a-InGaZnO4 (cooling rate 270 K/ps), Ga atom (bonded to 4 O; 3.74 Å from the defect) at interstitial H (charge -1; as H on metal; nearest metals Zn at 1.6 Å, Zn at 1.8 Å, In at 2.7 Å, Zn at 3.2 Å and Zn at 3.6 Å) by DFT-r2SCAN (remark: such values missed their lab check; a learned potential made the glass; the structure isn't a minimum in HSE06; usually not the lowest form at this charge) => C_Q(⁷¹Ga) 20.4 MHz, EFG asymmetry parameter η 0.32